Within r2SCAN+rVV10, the reaction SiHSiH3(g) + H* → SiH2(SiH3)* (insertion in a surface bond) at a surface Si atom on H-covered Si(111) (1.15 nm² surface cell) (remark: a structure isn't fully relaxed) is found to have a zero-point correction to the reaction energy (from the separated reactants to the product) of 0.12 eV.